Computed values

According to HSE06 on a learned potential's paths, oxygen vacancy migration in GaIn7O12 (space group C2/c, No. 15) (ion charge: -2, path: the easiest) has a migration barrier of 0.99 eV.